Ge4STe3 (Cm), Cl substituting for S, 1 in 4 | r²SCAN | unit-cell parameter a 12.06 Å | cell length b 8.141 Å | lattice parameter c 4.373 Å | mean dopant-site bond length (CN = 3) 2.854 Å | change in average atomic volume 0.391 %